DFT results

formula, method, remark, result
Sb0.43S0.57 glass, DFT (r2SCAN), a learned potential made the glass, static dielectric constant 19.806
amorphous Si60Sr26Al14 oxynitride with 51% N, r2SCAN with HSE06's shift, a learned potential made the glass, calculated Tauc gap 4.651 eV; refractive index at 633 nm 1.827
amorphous Sb58Ge5S37, r2SCAN+rVV10, a learned potential made the glass; its conductivities tend to be high, Cahill-Pohl minimum thermal conductivity at 300 K 0.31 W/(m K); Cahill-Pohl minimum thermal conductivity at high temperature 0.32 W/(m K); longitudinal speed of sound 2.58 km/s; transverse speed of sound 1.42 km/s
"B–N–H glass (68 at.% B, 5 at.% N and 27 at.% H, 1.439 g/cm3)", r2SCAN+rVV10, a learned potential made the glass; this method failed its lab check; its conductivities tend to be low, Allen-Feldman thermal conductivity (600 K) 0.741 W/(m K)
Si0.7C0.17B0.13 glass (2.314 g/cm3), r2SCAN+rVV10, a learned potential made the glass; this method failed its lab check; its conductivities tend to be low, Allen-Feldman thermal conductivity at 300 K 0.766 W/(m K); thermal diffusivity at 300 K 0.424 mm²/s
"SiCaAlOxNy glass (Si:Ca:Al = 65:24:11, O:N = 63:37)", r2SCAN with HSE06's shift, a learned potential made the glass, calculated Tauc gap 5.325 eV; refractive index at 633 nm 1.766
Ge0.12Sb0.34Se0.54 glass, r2SCAN+rVV10, a learned potential made the glass; this method failed its lab check; its conductivities tend to be low, Allen-Feldman thermal conductivity (100 K) 0.141 W/(m K); Allen-Feldman thermal conductivity (150 K) 0.150 W/(m K); Allen-Feldman thermal conductivity (200 K) 0.153 W/(m K); Allen-Feldman thermal conductivity (250 K) 0.155 W/(m K); Allen-Feldman thermal conductivity (400 K) 0.157 W/(m K); Allen-Feldman thermal conductivity (500 K) 0.157 W/(m K)
amorphous Si30Ge20Se31Te19, r2SCAN+rVV10, a learned potential made the glass, density 4.112 g/cm³; Young's modulus 27.672 GPa; mean coordination 2.997; mean bond length 2.450 Å; formation energy -0.108 eV/atom
amorphous Si50Ge33Mg17 oxide, r2SCAN+rVV10, a learned potential made the glass, density 3.005 g/cm³; Young's modulus 69.184 GPa; mean coordination of the cations 4.229; mean bond length 1.748 Å; formation energy -2.511 eV/atom
amorphous Si52Al48 oxynitride with 16% N, r2SCAN+rVV10, a learned potential made the glass, electronic dielectric constant 2.76; static dielectric constant 7.06
amorphous Hf93Zr7 oxide, r2SCAN+rVV10, a learned potential made the glass, density 9.265 g/cm³; Young's modulus 149.279 GPa; mean coordination of the cations 6.540; mean bond length 2.111 Å; formation energy -3.724 eV/atom
"HfLuOxNy glass (Hf:Lu = 68:32, O:N = 50:50)", r2SCAN+rVV10, a learned potential made the glass; this method failed its lab check; its conductivities tend to be low, Allen-Feldman thermal conductivity (600 K) 0.859 W/(m K)
amorphous Zr54Ta27Hf19 oxide, r2SCAN+rVV10, a learned potential made the glass; this method failed its lab check; its conductivities tend to be low, Allen-Feldman thermal conductivity (100 K) 0.426 W/(m K); Allen-Feldman thermal conductivity (150 K) 0.606 W/(m K); Allen-Feldman thermal conductivity (200 K) 0.739 W/(m K); Allen-Feldman thermal conductivity (250 K) 0.835 W/(m K); Allen-Feldman thermal conductivity (400 K) 0.989 W/(m K); Allen-Feldman thermal conductivity (500 K) 1.04 W/(m K)
Al0.53La0.38Zr0.09O1.545 glass, r2SCAN+rVV10, a learned potential made the glass, density 4.79 g/cm³
Ge0.28Si0.2Te0.3Se0.22 glass, r2SCAN+rVV10, a learned potential made the glass, mean Born charge (Ge) 1.53 e; mean Born charge (Se) -1.67 e; mean Born charge (Si) 1.72 e; mean Born charge (Te) -1.36 e
In0.81Zn0.12Al0.07O1.44 glass, r2SCAN+rVV10, a learned potential made the glass; this method failed its lab check; its conductivities tend to be low, Allen-Feldman thermal conductivity (100 K) 0.446 W/(m K); Allen-Feldman thermal conductivity (150 K) 0.582 W/(m K); Allen-Feldman thermal conductivity (200 K) 0.676 W/(m K); Allen-Feldman thermal conductivity (250 K) 0.739 W/(m K); Allen-Feldman thermal conductivity (400 K) 0.834 W/(m K); Allen-Feldman thermal conductivity (500 K) 0.862 W/(m K)